Simulation summary

| compound | system | method | remark | transition level above valence band of amorphous InGa3Zn2O8 (+4/+2) [eV] |
|---|---|---|---|---|
| defect complex V_O + 2 H near the heterointerface of an amorphous HfO2 film on amorphous InGa3Zn2O8 | 1.4 Å into the a-InGa3Zn2O8 from interface 1 | TASK | one site in one model; the glass itself may hold the carrier; the passivant doesn't stay bonded at the defect; includes a wider rearrangement of the stack; the same calculation in HSE06 missed its lab check | 2.29 |